the gas-phase dissociative electron attachment e⁻ + SbOBr2 → SbBr2 + O⁻ | r2SCAN-D4//ωB97X-D3(BJ) (remark: not checked against measurements) | 0 K thermochemical limit for the reaction 1.62 eV
gas-phase dissociative electron attachment e⁻ + Ir(acac)(CO)2 → Ir(CO)2 + acac⁻, acac: acetylacetonato | r2SCAN-D4//ωB97X-D3(BJ) (remark: not checked against measurements) | 0 K thermochemical limit for the reaction 1.99 eV
the gas-phase dissociative ionization e⁻ + Ti(OMe)3 → Ti(OMe)2 + OCH3⁺ (rearranged) + 2 e⁻ | B2GP-PLYP-D3(BJ)//ωB97X-D3(BJ) (remark: not checked against measurements) | 0 K thermochemical limit for the reaction 11.82 eV
the gas-phase dissociative ionization e⁻ + TiCl2(OEt) → TiCl(OEt) + Cl⁺ + 2 e⁻ | r2SCAN-D4//ωB97X-D3(BJ) (remark: not checked against measurements) | 0 K thermochemical limit for the reaction 17.92 eV
the gas-phase dissociative ionization e⁻ + TiCp → Ti⁺ + Cp + 2 e⁻ | PBE0-D3(BJ)//ωB97X-D3(BJ) (remark: not checked against measurements; a ground state's spin is unsure) | 0 K thermochemical limit for the reaction 10.20 eV
gas-phase dissociative ionization e⁻ + MgCl(NHMe) → Mg(NHMe) + Cl⁺ + 2 e⁻ | CCSD(T)//ωB97X-D3(BJ) (remark: not checked against measurements) | 0 K thermochemical limit for the reaction 17.75 eV
dissociative electron ionisation of isolated SnF4(NH3) (products: SnF4, NH3⁺, 2 e⁻) | ωB97M-V//ωB97X-D3(BJ) (remark: not checked against measurements) | 0 K thermochemical limit for the reaction 11.30 eV
gas-phase dissociative ionization e⁻ + NEtMe2 → NMe2 + C2H5⁺ + 2 e⁻, parent molecule: ethyldimethylamine | PBE0-D3(BJ)//ωB97X-D3(BJ) | 0 K thermochemical limit for the reaction 11.27 eV
gas-phase dissociative ionization e⁻ + MoO2Cl(NEt2) → MoOCl(NEt2)⁺ + O + 2 e⁻ | r2SCAN-D4//ωB97X-D3(BJ) (remark: not checked against measurements) | 0 K thermochemical limit for the reaction 13.85 eV
the gas-phase dissociative electron attachment e⁻ + GeF(NH2)3 → Ge(NH2)3⁻ + F | B2GP-PLYP-D3(BJ)//ωB97X-D3(BJ) (remark: not checked against measurements) | 0 K thermochemical limit for the reaction 4.14 eV
O⁻ + Ni(OH)⁺ ion-pair channel of gas-phase NiO(OH) under electron impact | CCSD(T)//ωB97X-D3(BJ) (remark: not checked against measurements) | 0 K thermochemical limit for the reaction 10.88 eV
reaction SiH(NSi2H6)(g) + e⁻ → Si(NSi2H6)⁺(g) + H(g) + 2e⁻ | B2GP-PLYP-D3(BJ)//ωB97X-D3(BJ) (remark: not checked against measurements) | 0 K thermochemical limit for the reaction 9.36 eV
SbClI⁻ + Cl dissociation channel of electron attachment to an isolated SbCl2I molecule | PBE0-D3(BJ)//ωB97X-D3(BJ) (remark: not checked against measurements; a ground state's spin is unsure) | 0 K thermochemical limit for the reaction 1.27 eV
gas-phase dissociative electron attachment e⁻ + HCOOMe → O2CH⁻ + CH3, parent molecule: methyl formate | PBE0-D3(BJ)//ωB97X-D3(BJ) (remark: not checked against measurements) | 0 K thermochemical limit for the reaction 0.33 eV
gas-phase dissociative electron attachment e⁻ + SiH2(OEt)2 → SiH2(OEt) + OEt⁻ | B2GP-PLYP-D3(BJ)//ωB97X-D3(BJ) (remark: not checked against measurements) | 0 K thermochemical limit for the reaction 3.40 eV
the gas-phase dissociative electron attachment e⁻ + In(C5Me5)Me → InMe + C5Me5⁻ | B2GP-PLYP-D3(BJ)//ωB97X-D3(BJ) (remark: not checked against measurements) | 0 K thermochemical limit for the reaction -0.20 eV
reaction PtI4(g) + e⁻ → PtI3(g) + I⁻(g) | ωB97M-V//ωB97X-D3(BJ) (remark: not checked against measurements) | 0 K thermochemical limit for the reaction -1.98 eV
the gas-phase dissociative electron attachment e⁻ + MoEt → Mo + C2H5⁻ | CCSD(T)//ωB97X-D3(BJ) (remark: not checked against measurements) | 0 K thermochemical limit for the reaction 2.08 eV
the gas-phase dissociative electron attachment e⁻ + AlH3(OH2) → AlH2(OH2) + H⁻ | CCSD(T)//ωB97X-D3(BJ) (remark: not checked against measurements) | 0 K thermochemical limit for the reaction 3.01 eV
gas-phase dissociative ionization e⁻ + Hf(SiMe3)(OMe)3 → Hf(OMe)3 + SiMe3⁺ + 2 e⁻ | ωB97M-V//ωB97X-D3(BJ) (remark: not checked against measurements) | 0 K thermochemical limit for the reaction 8.93 eV
gas-phase dissociative ionization e⁻ + SnMe3(dmae) → SnMe2(dmae) + CH3⁺ + 2 e⁻, dmae: 2-dimethylaminoethoxo | ωB97M-V//ωB97X-D3(BJ) (remark: not checked against measurements) | 0 K thermochemical limit for the reaction 12.56 eV
the gas-phase dissociative electron attachment e⁻ + SiH(NCO) → SiH⁻ + NCO | r2SCAN-D4//ωB97X-D3(BJ) (remark: not checked against measurements) | 0 K thermochemical limit for the reaction 3.14 eV
F⁻ + SiH2Br⁺ ion-pair channel of gas-phase SiH2FBr under electron impact | r2SCAN-D4//ωB97X-D3(BJ) (remark: not checked against measurements) | 0 K thermochemical limit for the reaction 11.01 eV
the gas-phase dissociative electron attachment e⁻ + BBr3(NCMe) → BBr2(NCMe)⁻ + Br, NCMe: acetonitrile | ωB97M-V//ωB97X-D3(BJ) (remark: not checked against measurements) | 0 K thermochemical limit for the reaction 1.15 eV